Simulation summary

Si(100)-(2×1):OH,H (one pair per dimer, OH confined to one side of the dimer row), butanethiol adsorbed, cell footprint 1.18 nm² | optB88-vdW//r2SCAN+rVV10 (remark: not checked against measurements) | molecular ΔE_ads (negative for binding) -0.78 eV
clean (0001) facet of Co, bis(cyclopentadienyl)cobalt adsorbed on a full inhibitor layer of acetylacetone (enol) (bound by Hacac → C5H7O2* + ½ H2; 2.7 per nm²), less one molecule per cell,, cell footprint 1.47 nm² | r2SCAN+rVV10 (remark: not checked against measurements) | molecular ΔE_ads (negative for binding) -1.05 eV
clean (111) facet of Cu, hexafluoroacetylacetone (enol) adsorbed, cell footprint 0.88 nm² | rev-vdW-DF2//r2SCAN+rVV10 (remark: this method missed its lab check on desorption) | molecular ΔE_ads (negative for binding) -0.12 eV
clean (0001) facet of Ru, pentakis(dimethylamido)tantalum adsorbed on a full inhibitor layer of acetic acid (bound by AcOH → C2H3O2* + ½ H2; 7.6 per nm²), less one molecule per cell,, cell footprint 1.57 nm² | r2SCAN+rVV10 (remark: not checked against measurements) | molecular ΔE_ads (negative for binding) -0.62 eV
amorphous Si3N4 with 4.3 NH2 and 4.3 NH per nm², dichlorobis(cyclopentadienyl)hafnium adsorbed on a full inhibitor layer of acetic acid (bound by AcOH + NH2* → C2H3O2* + NH3; 4.3 per nm²), 1.16 nm² cell | rev-vdW-DF2//r2SCAN+rVV10 (remark: not checked against measurements; one patch of a glass that a learned potential made; the slab has a lower form) | molecular ΔE_ads (negative for binding) -0.78 eV
OH-terminated amorphous InGaZnO4 (6.9 OH nm⁻²), MoO2Cl2 adsorbed on a full inhibitor layer of butanethiol (bound by BuSH + OH* → C4H9S* + H2O; 5.2 per nm²), cell footprint 1.16 nm² | r2SCAN+rVV10 (remark: not checked against measurements; one patch of a glass that a learned potential made; the slab has a lower form) | molecular ΔE_ads (negative for binding) -0.44 eV
OH-terminated amorphous SiO2 (4.1 OH nm⁻²), pentakis(dimethylamido)tantalum adsorbed on a full inhibitor layer of acetic acid (bound by AcOH + OH* → C2H3O2* + H2O; 3.4 per nm²), less one molecule per cell,, cell footprint 1.45 nm² | r2SCAN+rVV10 (remark: not checked against measurements; one patch of a glass that a learned potential made; the slab has a lower form) | molecular ΔE_ads (negative for binding) -0.81 eV
amorphous Al2O3 with 7.2 OH per nm², tricarbonyl(trimethylenemethane)ruthenium adsorbed on a full inhibitor layer of (dimethylamino)trimethylsilane (bound by SiMe3(NMe2) + H* → SiC3H9* + C2H7N; 2.7 per nm²), 1.11 nm² cell | ωB97M-V//r2SCAN+rVV10 (remark: not checked against measurements; one patch of a glass that a learned potential made; the slab has a lower form) | molecular ΔE_ads (negative for binding) -0.71 eV
bare W(110), HfI4 adsorbed on a full inhibitor layer of (dimethylamino)trimethylsilane (bound by SiMe3(NMe2) → SiC5H14N* + ½ H2; 2.0 per nm²), less one molecule per cell,, 1.48 nm² cell | r2SCAN+rVV10 (remark: not checked against measurements) | molecular ΔE_ads (negative for binding) -4.85 eV
hydroxylated monoclinic ZrO2(-111), with 4.5 bridging OH per nm², carrying the product of O-H* + Ru(EtCp)2 → O-Ru(EtCp)* + EtCpH, H2 adsorbed, cell footprint 1.33 nm² | optB88-vdW//r2SCAN+rVV10 (remark: not checked against measurements; the precursor's own reaction is doubtful) | molecular ΔE_ads (negative for binding) -0.12 eV
pristine TiN(100), trichloro(cyclopentadienyl)hafnium adsorbed, cell footprint 1.16 nm² | rev-vdW-DF2//r2SCAN+rVV10 (remark: not checked against measurements) | molecular ΔE_ads (negative for binding) -2.25 eV
Cu native-oxide surrogate, Cu2O(100) with 5.6 bridging OH per square nanometer, tetrakis(dimethylamido)hafnium adsorbed on a full inhibitor layer of ethanol (bound by EtOH + OH* → C2H5O* + H2O; 5.6 per nm²), less one molecule per cell,, cell footprint 1.43 nm² | r2SCAN+rVV10 (remark: not checked against measurements) | molecular ΔE_ads (negative for binding) -0.68 eV
bare C54-TiSi2(001), Mo(CO)6 adsorbed, 1.57 nm² cell | r2SCAN+rVV10 (remark: not checked against measurements; includes a rearrangement of the surface; the adsorbed molecule has a nearly broken bond; the slab has a lower form) | molecular ΔE_ads (negative for binding) -3.13 eV
amorphous MoO3 surface bearing 4.1 OH groups per square nanometer, a model of the native oxide on Mo metal, MoO2Cl2 adsorbed on a full inhibitor layer of 3-hexyne (bound by hexyne + H* → C6H11*; 2.7 per nm²), less one molecule per cell,, cell footprint 1.46 nm² | r2SCAN+rVV10 (remark: not checked against measurements; one patch of a glass that a learned potential made) | molecular ΔE_ads (negative for binding) -0.72 eV
bare Mo(110), MoCl5 adsorbed on a full inhibitor layer of acetic acid (bound by AcOH → C2H3O* + O* + ½ H2; 3.9 per nm²), 1.54 nm² cell | rev-vdW-DF2//r2SCAN+rVV10 (remark: not checked against measurements) | molecular ΔE_ads (negative for binding) -1.78 eV
amorphous Ta2O5 with 4.7 OH per nm², bis(ethylcyclopentadienyl)ruthenium adsorbed on a full inhibitor layer of bis(dimethylamino)dimethylsilane (bound by SiMe2(NMe2)2 + H* → SiC4H12N* + C2H7N; 3.1 per nm²), 1.27 nm² cell | rev-vdW-DF2//r2SCAN+rVV10 (remark: not checked against measurements; one patch of a glass that a learned potential made; the slab has a lower form) | molecular ΔE_ads (negative for binding) -0.54 eV
OH-terminated amorphous TiO2 (4.1 OH nm⁻²), H2 adsorbed on a full inhibitor layer of acetic acid (bound by AcOH + OH* → C2H3O2* + H2O; 4.1 per nm²), cell footprint 1.46 nm² | HSE06-D3(BJ)//r2SCAN+rVV10 (remark: r2SCAN+rVV10 missed its lab check on layers' densities and losses; one patch of a glass that a learned potential made) | molecular ΔE_ads (negative for binding) -0.09 eV
adsorbate-free Si0.5Ge0.5(100) with p(2×2) dimer buckling, SiH4 adsorbed, cell footprint 1.22 nm² | rev-vdW-DF2//r2SCAN+rVV10 (remark: not checked against measurements; one random arrangement of the alloy) | molecular ΔE_ads (negative for binding) -0.34 eV
bare WC(0001), ending in W, MoCl5 adsorbed on a full inhibitor layer of aniline (bound by aniline → C6H6N* + ½ H2; 3.4 per nm²), less one molecule per cell,, cell footprint 0.88 nm² | rev-vdW-DF2//r2SCAN+rVV10 (remark: not checked against measurements) | molecular ΔE_ads (negative for binding) -3.47 eV
OH-terminated amorphous HfO2 (6.7 OH nm⁻²), tetrakis(tert-butoxo)hafnium adsorbed on a full inhibitor layer of butylphosphonic acid (bound by BuPO3H2 + OH* → PC4H10O3* + H2O; 3.3 per nm²), cell footprint 1.19 nm² | r2SCAN+rVV10 (remark: not checked against measurements; crowded by its periodic images; one patch of a glass that a learned potential made) | molecular ΔE_ads (negative for binding) -1.01 eV